crystal	system	theory	remark	result
transition state for diffusion of H into the ferromagnetic Co(0001) surface	2.1 H atoms per nm², between the lowest-energy surface and subsurface (depth ≤ 2.15 Å) sites	rev-vdW-DF2	-	greatest distance moved by a host atom 0.13 angstrom; lattice distortion energy of the host 0.24 eV
interstitial C in the Rh(111) subsurface	C areal density 1.8 nm⁻², energetically preferred site between 2.15 and 4.3 Å deep	rev-vdW-DF2	-	greatest distance moved by a host atom 0.14 angstrom; lattice distortion energy of the host 0.59 eV
subsurface interstitial S under the Si-terminated CoSi2(111) surface	2.0 S atoms/nm², most stable site 2.58 to 5.16 Å deep	rev-vdW-DF2	metastable, as a structure with a displaced host atom lies over 1 eV lower	greatest distance moved by a host atom 0.78 angstrom; lattice distortion energy of the host 3.06 eV
transition state for O diffusion into Al/Ir-terminated IrAl(110)	the most weakly bound atom of an adsorbed layer of 9.8 O atoms/nm² (5 per cell), with the others left on the surface, between its most stable site up to 2.15 Å deep and that 2.15 to 4.3 Å deep	rev-vdW-DF2	the saddle leads to a state with a displaced host atom	largest O-induced displacement of a host atom (all O atoms in the cell combined) 1.11 angstrom; substrate distortion energy E$_{dist}$ per cell from all oxygen atoms combined 3.90 eV
subsurface interstitial Si under the Al/Sc-terminated Al3Sc(111) surface	1.1 Si atoms/nm², most stable site 2.15 to 4.3 Å deep	rev-vdW-DF2	a host atom moved far off its site; metastable, as a structure with a displaced host atom lies over 1 eV lower	greatest distance moved by a host atom 1.26 angstrom; lattice distortion energy of the host 2.49 eV
activated complex for hydrogen diffusion into the (111) face of copper	the most weakly bound atom of an adsorbed layer of 15.8 H atoms/nm² (8 per cell), with the others left on the surface, between its most stable site up to 2.15 Å deep and that 2.15 to 4.3 Å deep	rev-vdW-DF2	the saddle leads to a state with another adatom moved	largest H-induced displacement of a host atom (all H atoms in the cell combined) 0.32 angstrom; substrate distortion energy E$_{dist}$ per cell from all hydrogen atoms combined 0.53 eV
the transition state for diffusion of H into the Al-terminated Al3Ti(110) surface	1.4 H atoms/nm², between its most stable site on the surface and that up to 2.15 Å deep	rev-vdW-DF2	-	greatest distance moved by a host atom 0.34 angstrom; lattice distortion energy of the host 0.25 eV
interstitial H in the Nb(110) subsurface	energetically most favourable site up to 2.15 Å into the slab, at 1.6 H atoms per square nanometre	rev-vdW-DF2	-	greatest distance moved by a host atom 0.13 angstrom; lattice distortion energy of the host 0.14 eV
atomic hydrogen incorporated interstitially just below the Al-terminated (100) facet of RuAl	energetically most favourable site up to 2.15 Å into the slab, at 1.4 H atoms per square nanometre	rev-vdW-DF2	has an imaginary mode, so a lower structure may lie near	greatest distance moved by a host atom 0.25 angstrom; lattice distortion energy of the host 0.24 eV
atomic O adsorbate on the Pd(100) slab	O coverage 1.6 atoms/nm², lowest-energy site	rev-vdW-DF2	-	greatest distance moved by a host atom 0.07 angstrom; lattice distortion energy of the host 0.06 eV
atomic F on the Si-terminated tetragonal MoSi2(112) surface	4 F adatoms per cell (4.8 nm⁻²), the most weakly bound one in its preferred site while the rest remain adsorbed	rev-vdW-DF2	-	largest F-induced displacement of a host atom (all F atoms in the cell combined) 0.25 angstrom; substrate distortion energy E$_{dist}$ per cell from all fluorine atoms combined 0.28 eV
the transition state for diffusion of C into the Ta(110) surface	1.6 C atoms/nm², between its most stable site up to 2.15 Å deep and that 2.15 to 4.3 Å deep	rev-vdW-DF2	-	greatest distance moved by a host atom 0.29 angstrom; lattice distortion energy of the host 1.04 eV
interstitial N in the Mo(110) subsurface	least strongly bound atom of the N adlayer (5.3 nm⁻², 3 per cell), lowest-energy site at a depth of up to 2.15 Å, other adatoms remaining on the surface	rev-vdW-DF2	-	largest N-induced displacement of a host atom (all N atoms in the cell combined) 0.69 angstrom; substrate distortion energy E$_{dist}$ per cell from all nitrogen atoms combined 2.11 eV
atomic O on the Ni/Si-terminated NiSi(111) surface	axes b < a < c, the most weakly bound atom of an adsorbed layer of 5.2 O atoms/nm² (4 per cell), with the others left on the surface, most stable site	rev-vdW-DF2	the layer reconstructs the surface, and other reconstructions may be lower	largest O-induced displacement of a host atom (all O atoms in the cell combined) 1.21 angstrom; substrate distortion energy E$_{dist}$ per cell from all oxygen atoms combined 1.68 eV
transition state for O diffusion into Co/Si-terminated CoSi(100)	1.3 O atoms per nm², between the lowest-energy surface and subsurface (depth ≤ 2.15 Å) sites	rev-vdW-DF2	-	greatest distance moved by a host atom 0.73 angstrom; lattice distortion energy of the host 2.35 eV
transition state for diffusion of N into the stepped Ir(211) surface	1.4 N atoms per nm², between the lowest-energy surface and subsurface (depth ≤ 2.15 Å) sites	rev-vdW-DF2	-	greatest distance moved by a host atom 0.92 angstrom; lattice distortion energy of the host 1.82 eV